Computed values

Calculations on hexagonal La2Ni3Ga (space group P6_3/mmc) with r²SCAN yield a permittivity at 633 nm (ε1) of -5.9 and a permittivity at 633 nm (ε2) of 23. Calculations on Zr2Ga2Al (space group Fdd2) with r²SCAN yield a permittivity at 633 nm (ε1) of 3.3 and a permittivity at 633 nm (ε2) of 21. Calculations on orthorhombic Sr2IrGe (space group Amm2) with r²SCAN yield a permittivity at 633 nm (ε1) of -3.3 and a permittivity at 633 nm (ε2) of 17. Calculations on rhombohedral Ba2Mg3Al (space group R-3m) with r²SCAN yield a permittivity at 633 nm (ε1) of -6.8 and a permittivity at 633 nm (ε2) of 15. With r²SCAN, we obtain for tetragonal HfTiPdCu (space group P4mm) a permittivity at 633 nm (ε1) of 6.3 and a permittivity at 633 nm (ε2) of 21. With r²SCAN, we obtain for cubic Sc2RhGa (space group Fm-3m) a permittivity at 633 nm (ε1) of 0.05 and a permittivity at 633 nm (ε2) of 6.2. With r²SCAN, we obtain for hexagonal MgPd2Al3 (space group P6/mmm) a permittivity at 633 nm (ε1) of -17 and a permittivity at 633 nm (ε2) of 17. With r²SCAN, we obtain for cubic Ti2MoPt (space group Fm-3m) a permittivity at 633 nm (ε1) of 18 and a permittivity at 633 nm (ε2) of 34. With r²SCAN, we obtain for hexagonal Y3Rh2PtSn3 (space group P-62m) a permittivity at 633 nm (ε1) of 7.4 and a permittivity at 633 nm (ε2) of 18. Calculations on Zr6Rh5Ir (space group Immm) with r²SCAN yield a permittivity at 633 nm (ε1) of -3.3 and a permittivity at 633 nm (ε2) of 11. With r²SCAN, we obtain for monoclinic PdPtIn (space group C2/m) a permittivity at 633 nm (ε1) of -4.2 and a permittivity at 633 nm (ε2) of 21. Calculations on cubic CrMnCoGe (space group F-43m) with r²SCAN yield a permittivity at 633 nm (ε1) of 15 and a permittivity at 633 nm (ε2) of 27. With r²SCAN, we obtain for NiAs-type titanium monoantimonide a permittivity at 633 nm (ε1) of 9.6 and a permittivity at 633 nm (ε2) of 17. With r²SCAN, we obtain for monoclinic MgInSn (space group P2/m) a permittivity at 633 nm (ε1) of -33 and a permittivity at 633 nm (ε2) of 15. Calculations on Li3N-type sodium nitride with r²SCAN yield a permittivity at 633 nm (ε1) of 4.3 and a permittivity at 633 nm (ε2) of 4.4. Calculations on monoclinic Zr2Mo3Si4 (space group P2_1/c) with r²SCAN yield a permittivity at 633 nm (ε1) of -0.93 and a permittivity at 633 nm (ε2) of 20. Calculations on orthorhombic Ca2RhPtZn (space group Imm2) with r²SCAN yield a permittivity at 633 nm (ε1) of -0.48 and a permittivity at 633 nm (ε2) of 13. With r²SCAN, we obtain for tetragonal SrPd4Zn8 (space group I4/mmm) a permittivity at 633 nm (ε1) of -12 and a permittivity at 633 nm (ε2) of 9.2. Calculations on Au7Sb3 (space group Immm) with r²SCAN yield a permittivity at 633 nm (ε1) of -26 and a permittivity at 633 nm (ε2) of 21. Calculations on HfNb2C3 (space group Immm) with r²SCAN yield a permittivity at 633 nm (ε1) of -0.37 and a permittivity at 633 nm (ε2) of 7.9. With r²SCAN, we obtain for monoclinic Ca3MgRh (space group C2/m) a permittivity at 633 nm (ε1) of -6.1 and a permittivity at 633 nm (ε2) of 8.3. With r²SCAN, we obtain for Bi6O8F (space group R-3) a permittivity at 633 nm (ε1) of 3.8 and a permittivity at 633 nm (ε2) of 0.58. Calculations on monoclinic Sr2Mg3Ag2 (space group C2/m) with r²SCAN yield a permittivity at 633 nm (ε1) of -12 and a permittivity at 633 nm (ε2) of 11. With r²SCAN, we obtain for orthorhombic La3IrAu (space group Cmcm) a permittivity at 633 nm (ε1) of -8.4 and a permittivity at 633 nm (ε2) of 13. Calculations on rhombohedral MgAgAu4Zn2 (space group R-3m) with r²SCAN yield a permittivity at 633 nm (ε1) of -15 and a permittivity at 633 nm (ε2) of 10. With r²SCAN, we obtain for La12GaSi5 (space group Immm) a permittivity at 633 nm (ε1) of -2.8 and a permittivity at 633 nm (ε2) of 21. Calculations on orthorhombic rubidium monophosphide (space group Pnma) with r2SCAN+rVV10 yield a permittivity at 633 nm (ε1) of 2.9 and a permittivity at 633 nm (ε2) of 1.5. With r²SCAN, we obtain for hexagonal YNb6Sn6 (space group P6/mmm) a permittivity at 633 nm (ε1) of 2.1 and a permittivity at 633 nm (ε2) of 19. With r²SCAN, we obtain for inverse Heusler Mn2RhGa a permittivity at 633 nm (ε1) of 3.2 and a permittivity at 633 nm (ε2) of 15. With r2SCAN+rVV10, we obtain for In4Sb3Se (space group I-42m) a permittivity at 633 nm (ε1) of 13 and a permittivity at 633 nm (ε2) of 3.3. Calculations on orthorhombic Pd2Bi (space group Cmcm) with r²SCAN yield a permittivity at 633 nm (ε1) of -4.0 and a permittivity at 633 nm (ε2) of 25. With r²SCAN, we obtain for orthorhombic Ti3TaNb4 (space group Immm) a permittivity at 633 nm (ε1) of -4.6 and a permittivity at 633 nm (ε2) of 15.